- second intermediate in the aqueous cleavage of the In-As bond of In(OH)2(H2O)-AsH2 (a cluster model of InAs) by acetic acid, 3 further explicit waters, etchant at 1 mol/L, a path on which the metal first binds the new group; at this point: with the bond whole and a new group other than water on the metal: ωB97M-V/SMD//B3LYP-D4 In-As Wiberg bond order (bond to the leaving group) 0.52, intrinsic atomic orbital charge on the central In 1.42 e, intrinsic atomic orbital charge on the leaving As 0.30 e
- the third transition state in the aqueous cleavage of the In-As bond of In(OH)2(H2O)-AsH2 (a cluster model of InAs) by HBr, 3 further explicit waters, etchant at 1 mol/L, its parts already together, a path on which the metal first binds the new group; at this point: In-As breaks: ωB97M-V/SMD//B3LYP-D4 In-As Wiberg bond order (bond to the leaving group) 0.19, intrinsic atomic orbital charge on the central In 1.38 e, intrinsic atomic orbital charge on the leaving As 0.17 e